At the r2SCAN level, substitutional P on the W site in amorphous WSi$_{2}$ (site average) (remark: not checked against measurements; a learned potential made the glass; sites were chosen for an easy hop of the host's atom) shows a migration barrier into a neighboring W vacancy of 0.98 eV.

According to RPBE on r²SCAN geometries, substitutional Zr on the W site in amorphous W$_{50}$Si$_{20}$N$_{30}$ (site average) (remark: not checked against measurements; a learned potential made the glass; some hops end in hardly any well; sites were chosen for an easy hop of the host's atom) has a migration barrier into a neighboring W vacancy of 0.71 eV.

At the r2SCAN level, substitutional Ag on the W site in amorphous W$_{50}$Si$_{20}$N$_{30}$ (site average) (remark: not checked against measurements; a learned potential made the glass; some hops end in hardly any well; only 2 sites gave a value; sites were chosen for an easy hop of the host's atom) shows a migration barrier into a neighboring W vacancy of 0.28 eV.

At the r2SCAN level, substitutional Hf on the W site in amorphous W$_{50}$Si$_{20}$N$_{30}$ (site average) (remark: not checked against measurements; a learned potential made the glass; some hops end in hardly any well; sites were chosen for an easy hop of the host's atom) shows a migration barrier into a neighboring W vacancy of 0.91 eV.